Task: estimate the ωB97M-V//PBE0-D3(BJ) result for the gas-phase reaction Ag(iPr-amd) + H2O → Ag(OH) + HiPr-amd (iPr-amd: N,N'-diisopropylacetamidinato) (remark: not checked against measurements).
Answer: Gibbs energy of reaction at 700 K and 1 bar 31 kJ/mol

Q: What does ωB97M-V//PBE0-D3(BJ) give for the gas-phase reaction Ti(NEt2)(OMe)3 → Ti(OMe)3 + NEt2 (remark: not checked against measurements; unsure, as CCSD(T) disagrees)?
A: The Gibbs energy of reaction at 700 K and 1 bar is 130 kJ/mol.